DFT results

Compound & Symmetry & Case & Functional & Remark & Result \\
\hline
4H-SiC & P63mc & C on Si's site next to Si on C's site, 4H polytype, charge 0, Cs symmetry, local vibrational mode: the highest of 4 & r²SCAN & may lie within the host's longitudinal optical band & mode kinetic energy fraction on the defect C 0.65; proportion of the vibrational mode's kinetic energy localised on one carbon atom 1.65 Å from the defect's carbon 0.08; mode kinetic energy fraction on the defect Si 0.08; proportion of the vibrational mode's kinetic energy localised on one carbon atom 1.66 Å from the defect's carbon 0.07; proportion of the vibrational mode's kinetic energy localised on one carbon atom 1.67 Å from the defect's carbon 0.07; inclination to the c axis of the motion of the carbon atom in the defect 71 deg \\
c-Si & - & Sb on a lattice site next to C on a lattice site, charge -1, Cs but nearly C3v symmetry, local vibrational mode: the 2nd highest of 2 & r²SCAN & - & mode kinetic energy fraction on the defect C 0.80; squared amplitude of the normalized mass-weighted eigenvector on a Si atom 1.89 Å from the defect C 0.11; mode KE fraction on one Si at 1.88 Å from defect C (higher of 2 values) 0.04; mode KE fraction on one Si at 1.88 Å from defect C (lower of 2 values) 0.04; angle of the mode eigenvector to a ⟨111⟩ axis at the defect's carbon atom 21 deg \\
monoclinic HfO$_2$ & - & N on the O site next to In on the Hf site, charge +4, at a 3-fold site of O, C1 symmetry, local vibrational mode: the 3rd highest of 3 & r²SCAN & the structure may be metastable in r2SCAN & modal KE fraction (O neighbour, 1.25 Å from defect N) 0.43; modal KE fraction (O neighbour, 1.29 Å from defect N) 0.43; mode kinetic energy fraction on the defect N 0.12 \\
wurtzite GaN & P63mc & Si on Ga's site, charge +1, C3v symmetry, local vibrational mode: the highest of 5, 2-fold degenerate & r²SCAN & may lie within the host's longitudinal optical band & mode kinetic energy fraction on the defect Si 0.25; fraction of the mode's kinetic energy on an N atom 1.78 Å from the defect's Si (largest fraction among 3 such atoms) 0.22; KE(N)/KE(mode) for N at 1.78 Å from defect Si (2nd highest ratio of 3 such atoms) 0.22; mode kinetic energy fraction on N at 1.78 Å from the defect Si atom (3rd highest value among 3 such neighbors) 0.09 \\